{"formula": "4H-silicon carbide", "case": "(O_{i}–Be_{Si}) defect complex, 4H polytype, charge -1, spin 1/2, on the quasi-cubic site of Si, about Cs symmetry, nucleus: C with 1 O at 1.36 Å and 2 Si at 1.81 Å, with the most spin", "xc": "r²SCAN on HSE06 geometries", "remark": "in a test radical the isotropic part was over 25% off the all-electron value", "isotropic ¹³C hyperfine coupling a [MHz]": 128, "axial ¹³C hyperfine coupling b (A∥ = a + 2b) [MHz]": 70.2}